Within rev-vdW-DF2, Hf(CH3O)(MeCp)2(CH2) adsorbed on Si-terminated HfSi(210) (axes b < c < a) is found to have a longest Hf-C bond length within the adsorbate of 2.61 Å, a longest C-C bond length within the adsorbate of 1.50 Å, a Hf-O bond length within the adsorbate of 2.17 Å and a C-O bond length within the adsorbate of 1.43 Å.